{"formula": "H_i near the a-ZrO₂/a-Al₂O₃ interface", "case": "3.3 Å into the amorphous ZrO2 from interface 1, bonded to 1 O at charge +1, bonded to 2 Zr at charge -1", "xc": "HISS", "remark": "one site in one model; a metastable level in HSE06; the same calculation in HSE06 missed its lab check", "0/-1 CTL referenced to the VBM of amorphous ZrO₂ [eV]": 2.49}